W on Hf's site in HfZrO4 [Pc] (polar orthorhombic phase, Hf and Zr in alternate (001) planes, charge +2, atom: Zr with 7 O at 2.12 to 2.26 Å, 3.7 Å from the defect) was studied in PBEsol ΔSCF on r2SCAN geometries (remark: such values missed their lab check, which had only other elements), where its Zr 3d core-level binding energy shift from the defect-free crystal equals 0.41 eV.

Within HSE06 ΔSCF on r2SCAN geometries, a native O interstitial in monoclinic zirconia (charge -2, atom: Zr with 8 O at 2.06 to 2.39 Å, 2.1 Å from the defect) (remark: such values missed their lab check, which had only other elements) is found to have a Zr 3d core-level binding energy shift from the defect-free crystal of -0.63 eV.